First-principles data

| formula | space group | system | method | remark | result |
|---|---|---|---|---|---|
| AsBa₂O₆Sc | Fm3̄m | oxygen-site sulfur, 1 in 24 | SevenNet-0+D3(BJ) (machine-learned potential) | - | substitution energy 3.61 eV |
| MoTa₇ | R3̄m | - | DFT (PBEsol) | - | DOS near E_F (about ±0.2 eV) 1.110 states/eV per atom; modulus of rigidity (Hill average) 71.46 GPa; Hill-averaged Young's modulus 193.1 GPa; elastic stiffness c11 309.5 GPa; elastic stiffness c12 175.8 GPa; elastic stiffness c13 164.1 GPa |
| AgAlY (101̄0) | P6̄2m | 6.2 Å film | vdW-DF3-opt2 | doubtful: it includes the strain energy of another functional's geometry | surface energy per unit area 1.46 J m⁻² |
| AlInPSb | Pmm2 | neutral missing indium atom (site 1 of 3), 24-atom cell, from the pure elements | DFT (PBEsol) | - | formation energy 1.20 eV |
| InSiTe₃ | P3̄1m | - | CAM-B3LYP | - | computed width of the largest electronic gap close to E_F 3.558 eV; computed E_LUMO − E_HOMO 3.558 eV |
| MnRh₂Sc (110) | Fm3̄m | 8.7 Å film | HSE06 hybrid DFT | - | net spin moment 1.24 μB per atom |
| chalcopyrite magnesium silicon phosphide | - | magnesium-site scandium, 1 in 16 | DFT (PBEsol) | - | substitution energy 0.15 eV |
| AsF₅ORb₂ | I4mm | - | PBEsol+D3 | - | computed bandgap energy 3.59 eV |
| Ni₃Sc₂Si (101̄0) | P6₃/mmc | 8.6 Å film | HSE12 | doubtful: it includes the strain energy of another functional's geometry | surface energy per unit area 1.93 J m⁻² |
| BeHg3S4 | I-42m | Bi substituting for Hg (site 1 of 2), 1 in 24 | r2SCAN meta-GGA | doubtful | substitution energy 0.99 eV |
| ScZrPtPd | F-43m | - | DFT (PBEsol) | - | lowest q = 0 optical phonon frequency ν_opt (minus sign if imaginary) 48.38 1/cm |
| AlAs₆GaIn₆P₂ | I4/mmm | - | DFT (PBEsol) | - | cell volume per atom 21.1 Å3/atom |
| Hf₃N₈Si₃ | C2 | - | HSE06 hybrid DFT | - | computed width of the largest electronic gap close to E_F 2.948 eV; computed E_LUMO − E_HOMO 2.948 eV |
| Co₃Ni₂V | C2/m | - | DFT (PBEsol) | doubtful: the cell and its end members may not have kept one structure | alloy formation enthalpy from the C2/m parent compounds VNi₅ and VCo₅ 20.53 meV per atom |
| LaAuBi2 | P4/nmm | - | r2SCAN meta-GGA | - | lattice parameter along the a axis 4.690 Å; lattice parameter c 10.25 Å |
| O₉Sr₃TaTi₂ | P3̄m1 | neutral missing strontium atom (site 2 of 2), 30-atom cell, from the pure elements | r2SCAN meta-GGA | - | formation energy 3.82 eV |
| Au₃La₃Y₂ | Immm | - | DFT (PBEsol) | - | DOS near E_F (about ±0.2 eV) 0.987 states/eV per atom; modulus of rigidity (Hill average) 20.38 GPa; Hill-averaged Young's modulus 54.95 GPa; ν (Hill average) 0.348; aggregate compressional wave velocity V_P 3.097 km/s; transverse elastic wave velocity in the polycrystal 1.494 km/s |
| Co₃Ni₅ | P2/m | neutral carbon interstitial, 32-atom cell | r2SCAN meta-GGA | - | DOS near E_F (about ±0.4 eV) 0.899 states/eV per atom; spin polarization near the Fermi level -67.29 %; cell spin magnetic moment 34.48 μB; largest on-site spin moment 1.998 μB |
| Mo₃STe₇W | P1 | tellurium-site chlorine (site 7 of 7), 1 in 28 | r2SCAN+rVV10 | - | computed width of the largest electronic gap close to E_F 0.621 eV; computed E_LUMO − E_HOMO 0.000 eV |
| Ga₅SnTi₄ (110) | P4/m | 9.0 Å film | r2SCAN meta-GGA | - | average nearest-neighbor distance ⟨d_NN⟩ 2.677 Å; height difference between the highest and lowest nuclei in the film 7.844 Å; shortest nearest-neighbor distance 2.615 Å |
| Cd₂GeHg₂Se₈Si | C2 | - | MGGAC | - | m_e* 0.21 m0 |
| In₂MoO₈Sn | Cmmm | neutral antisite tin on the indium sublattice, 24-atom cell | r2SCAN meta-GGA | - | computed E_LUMO − E_HOMO 0.000 eV |
| wurtzite indium nitride | - | indium-site selenium, 1 in 24 | r2SCAN meta-GGA | - | substitution energy 4.52 eV |
| Ti2Co2Cu2GaAl | P-4m2 | neutral Ga-on-Cu antisite, 32-atom cell, from the pure elements | r2SCAN meta-GGA | - | formation energy 0.02 eV |